Simulation summary

Ni2AgCuIn2 [P-6m2] by PET-OMat-S (machine-learned potential) => energy of formation 0.11 eV/atom
ordered Ta0.5Nb0.5S2 [R3m, no. 160] by SCAN+rVV10 => energy of formation -1.20 eV/atom
AuSnSb [C2, no. 5] by r2SCAN meta-GGA => energy of formation -0.09 eV/atom
Ag2PdSe2 [Cmc2_1, no. 36] by rev-vdW-DF2 (remark: doubtful: it includes the strain energy of another functional's geometry) => energy of formation -0.13 eV/atom
ScRh5Sb [P4/mmm] by r2SCAN meta-GGA => energy of formation -0.43 eV/atom
TiMoS2Te2 [P-6m2, no. 187] by r2SCAN+rVV10 => energy of formation -0.85 eV/atom
SnPbS2 [Pmmm] by DFT (PBEsol) => energy of formation -0.50 eV/atom
Co3PtAl2 [Cm, no. 8] by DFT (PBEsol) => energy of formation -0.34 eV/atom
Au6InSn [P-6m2] by PET-OMAD-S (machine-learned potential) => energy of formation -0.09 eV/atom
BaTaP2 [R-3m, no. 166] by DFT (PBEsol) => energy of formation -0.83 eV/atom
Cs2NiF4 [I4/mmm, no. 139] by HSE06 hybrid DFT => energy of formation -2.68 eV/atom
PbWS2Se2 [C2/m, no. 12] by rVV10 => energy of formation -0.32 eV/atom
BaPb5O6 [C2/m, no. 12] by MACE-MPA-0 (machine-learned potential) => energy of formation -1.37 eV/atom
Fe4STe3 [P4mm] by vdW-DF-cx (remark: doubtful: it includes the strain energy of another functional's geometry) => energy of formation -0.03 eV/atom
PNO2H6 [C2/m] by rev-vdW-DF2 => energy of formation 0.37 eV/atom; vs experimental value: PNO2H6 (Cmme): formation enthalpy -180 kcal/mol, or -0.7806 eV/atom (298 K)
LaYCo [Immm] by DFT (PBEsol) => energy of formation -0.13 eV/atom